{"formula": "aqueous [MoO(H2O2)(O2)2(H2O)]", "case": "roughly pentagonal bipyramidal, singlet, ligand bound by 4 O and 1 OH, protonated at O and coordinated O; ligand, in any protonation state: peroxide", "xc": "ωB97M-V/SMD//B3LYP-D4 with no outer waters", "lowest Wiberg bond order from Mo to the ligand's O": 0.73, "highest Wiberg bond order from Mo to the ligand's O": 0.74, "Wiberg bond order from Mo to the ligand's OH": 0.10, "Mo–oxo Wiberg bond index": 1.89, "WBI(Mo–OH₂)": 0.34}